First-principles data

- zirconium dialuminide (ZrAl2) (P6/mmm, #191), uniaxial strain ∥ [1-100]: -4.5%: AM05 electronic density of states near the Fermi level (within about 0.2 eV) 0.374 states/eV per atom, average electron speed at the Fermi level 6.398 10⁵ m/s, uniaxial tensile stress (negative in compression) -10.11 GPa
- InGa2PBi2 (P3m1, #156): PBEsol+D3(BJ) electronic density of states near the Fermi level (within about 0.2 eV) 0.150 states/eV per atom